{"formula": "SnSc4SbTe2", "sg": "#10", "case": "on the lattice of Sc4SnAsTe2", "xc": "r2SCAN", "density of states within about 0.2 eV of the Fermi level [states/eV per atom]": 0.303}
{"formula": "ScTe", "sg": "#194", "xc": "SCAN", "density of states within about 0.2 eV of the Fermi level [states/eV per atom]": 0.587}
{"formula": "As2Sb2Te3", "sg": "#166", "xc": "mBEEF", "remark": "doubtful", "density of states within about 0.2 eV of the Fermi level [states/eV per atom]": 0.111}
{"formula": "Ce2MnIr4As3", "sg": "P-4m2", "xc": "PBEsol", "remark": "not the ground state", "density of states within about 0.2 eV of the Fermi level [states/eV per atom]": 0.856, "spin polarisation near the Fermi level [%]": 14.62, "shear modulus (Hill average) [GPa]": 71.06, "Young's modulus (Hill average) [GPa]": 188.4, "elastic constant C11 [GPa]": 260.0, "elastic constant C12 [GPa]": 135.3}
{"formula": "PtP", "sg": "#166", "xc": "r2SCAN+rVV10", "density of states within about 0.2 eV of the Fermi level [states/eV per atom]": 0.493, "mean Fermi velocity [10⁵ m/s]": 6.535}
{"formula": "Re5Ta4Ti", "sg": "#123", "xc": "PBEsol", "density of states within about 0.2 eV of the Fermi level [states/eV per atom]": 0.484, "shear modulus (Hill average) [GPa]": 135.6, "Young's modulus (Hill average) [GPa]": 351.4, "elastic constant C11 [GPa]": 495.1, "elastic constant C12 [GPa]": 185.0, "elastic constant C13 [GPa]": 183.4}
{"formula": "Ge6Si3C", "sg": "#119", "xc": "PBEsol", "remark": "doubtful", "density of states within about 0.2 eV of the Fermi level [states/eV per atom]": 0.068}
{"formula": "NiPt2CoW2", "sg": "#99", "xc": "r2SCAN", "density of states within about 0.2 eV of the Fermi level [states/eV per atom]": 0.668, "spin polarisation near the Fermi level [%]": -19.05, "shear modulus (Hill average) [GPa]": 125.8, "Young's modulus (Hill average) [GPa]": 325.1, "elastic constant C11 [GPa]": 499.1, "elastic constant C12 [GPa]": 61.49}
{"formula": "GaFe6Ta", "sg": "#123", "xc": "WC", "density of states within about 0.2 eV of the Fermi level [states/eV per atom]": 0.792, "spin polarisation near the Fermi level [%]": -37.14, "largest spin moment on one atom [μB]": 2.050}
{"formula": "Ge3PbC6", "sg": "#160", "xc": "rev-vdW-DF2", "density of states within about 0.2 eV of the Fermi level [states/eV per atom]": 0.114}
{"formula": "Al3Zr2", "sg": "#43", "case": "-3% biaxial strain in the (001) plane, other dimensions held", "xc": "rVV10", "density of states within about 0.2 eV of the Fermi level [states/eV per atom]": 0.546, "energy relative to the unstrained cell [meV/atom]": 30.66, "mean in-plane stress, positive in tension [GPa]": -9.453}
{"formula": "MoTa2Ti", "sg": "#123", "xc": "r2SCAN", "density of states within about 0.2 eV of the Fermi level [states/eV per atom]": 1.280, "mean Fermi velocity [10⁵ m/s]": 3.990, "energy relative to the Immm structure [meV/atom]": 12.30}
{"formula": "nickeline (NiAs)", "sg": "P63/mmc", "xc": "LDA", "density of states within about 0.2 eV of the Fermi level [states/eV per atom]": 0.551, "mean Fermi velocity [10⁵ m/s]": 5.533}
{"formula": "AgCu7", "sg": "#187", "xc": "WC", "density of states within about 0.2 eV of the Fermi level [states/eV per atom]": 0.351}
{"formula": "V", "sg": "#225", "xc": "LDA", "density of states within about 0.2 eV of the Fermi level [states/eV per atom]": 1.672, "mean Fermi velocity [10⁵ m/s]": 3.662, "energy relative to the bcc structure [meV/atom]": 285.5}
{"formula": "In2Mg", "sg": "#139", "xc": "PBEsol", "density of states within about 0.2 eV of the Fermi level [states/eV per atom]": 0.445, "mean Fermi velocity [10⁵ m/s]": 11.03}